Computed values

DFT (r2SCAN) run on rhombohedral FeAlO3 (R-3) finished: compression modulus = 230 GPa